Crystal & Space group & Method & Result \\
\hline
C₁₈H₈S₄ & P2₁/c & revTPSS & electron band mass 2.33 m_0 \\
BaSeP₂O₈ & C2/m & MACE-MPA-0 (machine-learned potential) & K0 66 GPa \\
KBaBi & P-62m & DFT-PBEsol & formation enthalpy -0.70 eV atom⁻¹ \\
HfSn₂ & P6₄22 & DFT-PBEsol & formation enthalpy -0.38 eV atom⁻¹ \\